Within ωB97M-V//ωB97X-D3(BJ), the ion-pair process e⁻ + Fe(CO)₄(NH₃) → [Fe(CO)₄]⁻ + [NH₃]⁺ + e⁻ (gas phase) (remark: not checked against measurements; the double hybrid and the other functionals disagree) is found to have a 0 K thermochemical threshold energy of 9.07 eV.
Within CCSD(T)//ωB97X-D3(BJ), the gas-phase dissociative electron attachment e⁻ + tBuCOOH → (CH3)2CC(O)OH⁻ + CH3 (parent molecule: pivalic acid) (remark: not checked against measurements) is found to have a 0 K thermochemical threshold energy of 1.99 eV.
the process e⁻ + AlCl(NH₃) → Al(NH₃)⁻ + Cl (DEA, gas phase, product anion as loosely associated fragments) was studied in r²SCAN-D4//ωB97X-D3(BJ) (remark: not checked against measurements), where its 0 K thermochemical threshold energy equals 4.84 eV.
dissociative ionization of gaseous TaO(NH₂) into Ta(NH₂) + O⁺ + 2 e⁻ by electron impact was studied in r²SCAN-D4//ωB97X-D3(BJ) (remark: not checked against measurements), where its 0 K thermochemical threshold energy equals 21.83 eV.
the gas-phase dissociative ionization e⁻ + TiH2Cl2 → TiH2Cl + Cl⁺ + 2 e⁻ was studied in B2GP-PLYP-D3(BJ)//ωB97X-D3(BJ) (remark: not checked against measurements), where its 0 K thermochemical threshold energy equals 17.31 eV.
the gas-phase ion-pair formation e⁻ + GaMe2(OAc) → GaMe(OAc)⁺ + CH3⁻ + e⁻ was studied in ωB97M-V//ωB97X-D3(BJ) (remark: not checked against measurements), where its 0 K thermochemical threshold energy equals 9.60 eV.
the gas-phase dissociative electron attachment e⁻ + HfCl2(OMe) → HfCl2 + OCH3⁻ was studied in PBE0-D3(BJ)//ωB97X-D3(BJ) (remark: not checked against measurements), where its 0 K thermochemical threshold energy equals 3.81 eV.
Within r²SCAN-D4//ωB97X-D3(BJ), the reaction NiO(OH)(g) + e⁻ → Ni(OH)⁺(g) + O(g) + 2e⁻ (remark: not checked against measurements) is found to have a 0 K thermochemical threshold energy of 12.71 eV.
Within B2GP-PLYP-D3(BJ)//ωB97X-D3(BJ), gas-phase dissociative attachment (e + CF₃CH=CF₂ → F + CF₃CHCF⁻) (parent molecule: 1,1,3,3,3-pentafluoropropene) (remark: not checked against measurements) is found to have a 0 K thermochemical threshold energy of 3.09 eV.
the gas-phase dissociative ionization e⁻ + Ta(NEt)H3 → Ta(NEt)H2⁺ + H + 2 e⁻ was studied in r²SCAN-D4//ωB97X-D3(BJ) (remark: not checked against measurements), where its 0 K thermochemical threshold energy equals 10.39 eV.
the gas-phase dissociative electron attachment e⁻ + AsEt → As + C2H5⁻ was studied in ωB97M-V//ωB97X-D3(BJ) (remark: not checked against measurements), where its 0 K thermochemical threshold energy equals 2.50 eV.
the reaction RuI(CO)₄(g) + e⁻ → Ru(CO)₄(g) + I⁻(g) was studied in PBE0-D3(BJ)//ωB97X-D3(BJ) (remark: not checked against measurements), where its 0 K thermochemical threshold energy equals -0.97 eV.
Within B2GP-PLYP-D3(BJ)//ωB97X-D3(BJ), the reaction SiOF(g) + e⁻ → SiF⁺(g) + O(g) + 2e⁻ (remark: not checked against measurements) is found to have a 0 K thermochemical threshold energy of 12.98 eV.
the gas-phase ion-pair process e⁻ + AlH(SiH₃) → AlH⁺ + SiH₃⁻ + e⁻ was studied in ωB97M-V//ωB97X-D3(BJ) (remark: not checked against measurements), where its 0 K thermochemical threshold energy equals 8.15 eV.
the gas-phase ion-pair formation e⁻ + YO(OH) → Y(OH)⁺ + O⁻ + e⁻ was studied in CCSD(T)//ωB97X-D3(BJ) (remark: not checked against measurements), where its 0 K thermochemical threshold energy equals 10.82 eV.
the gas-phase dissociative electron attachment e⁻ + SiF(OMe)3 → SiF(OMe)2⁻ + OCH3 was studied in r²SCAN-D4//ωB97X-D3(BJ) (remark: not checked against measurements), where its 0 K thermochemical threshold energy equals 3.49 eV.
Within B2GP-PLYP-D3(BJ)//ωB97X-D3(BJ), the gas-phase dissociative electron attachment e⁻ + TaCl4(OPh) → TaCl3(OPh) + Cl⁻ (remark: not checked against measurements) is found to have a 0 K thermochemical threshold energy of 0.52 eV.
Within PBE0-D3(BJ)//ωB97X-D3(BJ), H⁻ formation from gaseous Ti(O)H by electron-induced ion-pair dissociation, leaving TiO⁺ (remark: not checked against measurements) is found to have a 0 K thermochemical threshold energy of 8.76 eV.
the reaction ICN(g) + e⁻ → CI⁺(g) + N(g) + 2e⁻ (parent molecule: cyanogen iodide) was studied in ωB97M-V//ωB97X-D3(BJ) (remark: unsure, as CCSD(T) disagrees), where its 0 K thermochemical threshold energy equals 16.94 eV.
Within B2GP-PLYP-D3(BJ)//ωB97X-D3(BJ), the gas-phase dissociative ionization e⁻ + HfCp2(NH2) → HfCp(NH2)⁺ + Cp + 2 e⁻ (remark: not checked against measurements) is found to have a 0 K thermochemical threshold energy of 10.75 eV.
Within PBE0-D3(BJ)//ωB97X-D3(BJ), the gas-phase ion-pair formation e⁻ + SiMe3Cl → SiMe2Cl⁺ + CH3⁻ + e⁻ (remark: not checked against measurements) is found to have a 0 K thermochemical threshold energy of 10.64 eV.
Within ωB97M-V//ωB97X-D3(BJ), the gas-phase ion-pair formation e⁻ + tBuI → CH3CICH3⁺ + CH3⁻ + e⁻ (parent molecule: tert-butyl iodide) (remark: not checked against measurements) is found to have a 0 K thermochemical threshold energy of 10.73 eV.
the gas-phase ion-pair formation e⁻ + Zr(MeCp)Me(OMe) → Zr(MeCp)Me⁺ + OCH3⁻ + e⁻ was studied in ωB97M-V//ωB97X-D3(BJ) (remark: not checked against measurements), where its 0 K thermochemical threshold energy equals 9.27 eV.
Within B2GP-PLYP-D3(BJ)//ωB97X-D3(BJ), the gas-phase dissociative electron attachment e⁻ + Mo(EtCp)2H2 → Mo(EtCp)H2⁻ + EtCp (remark: not checked against measurements; the double hybrid and the other functionals disagree; a ground state's spin is unsure) is found to have a 0 K thermochemical threshold energy of 4.52 eV.
the gas-phase dissociative electron attachment e⁻ + MoCpMe2 → MoCpMe⁻ + CH3 was studied in B2GP-PLYP-D3(BJ)//ωB97X-D3(BJ) (remark: not checked against measurements; a ground state's spin is unsure), where its 0 K thermochemical threshold energy equals 1.59 eV.
Within ωB97M-V//ωB97X-D3(BJ), the gas-phase dissociative electron attachment e⁻ + MoCl2(OMe) → MoCl(OMe)⁻ + Cl (remark: not checked against measurements) is found to have a 0 K thermochemical threshold energy of 2.81 eV.
the gas-phase dissociative electron attachment e⁻ + GeCl(OMe) → Ge(OMe)⁻ + Cl was studied in ωB97M-V//ωB97X-D3(BJ) (remark: not checked against measurements), where its 0 K thermochemical threshold energy equals 3.70 eV.
Within B2GP-PLYP-D3(BJ)//ωB97X-D3(BJ), the gas-phase dissociative electron attachment e⁻ + PhOMe → Ph + OCH3⁻ (parent molecule: anisole) (remark: not checked against measurements) is found to have a 0 K thermochemical threshold energy of 2.79 eV.
the gas-phase dissociative electron attachment e⁻ + Al(NMe2) → Al⁻ + NMe2 was studied in B2GP-PLYP-D3(BJ)//ωB97X-D3(BJ) (remark: not checked against measurements), where its 0 K thermochemical threshold energy equals 3.47 eV.
the ion-pair process e⁻ + CuCl(N₂) → [CuCl]⁻ + [N₂]⁺ + e⁻ (gas phase) was studied in PBE0-D3(BJ)//ωB97X-D3(BJ) (remark: not checked against measurements), where its 0 K thermochemical threshold energy equals 15.45 eV.
the gas-phase dissociative ionization e⁻ + AsH2(NMe2) → AsH(NMe2)⁺ + H + 2 e⁻ was studied in PBE0-D3(BJ)//ωB97X-D3(BJ) (remark: not checked against measurements), where its 0 K thermochemical threshold energy equals 9.56 eV.
Within CCSD(T)//ωB97X-D3(BJ), the gas-phase dissociative electron attachment e⁻ + Se(NMe2) → Se + NMe2⁻ (remark: not checked against measurements) is found to have a 0 K thermochemical threshold energy of 1.93 eV.